{"formula": "Mo8P5", "sg": "Pm", "xc": "r2SCAN meta-GGA", "superconducting temperature at other mu star (0.10) [K]": 4.5, "superconducting temperature at other mu star (0.16) [K]": 1.9}
{"formula": "L12 Pt₃In", "sg": "Pm-3m", "xc": "r2SCAN meta-GGA", "superconducting temperature at other mu star (0.10) [K]": 0.64, "superconducting temperature at other mu star (0.16) [K]": 0.12}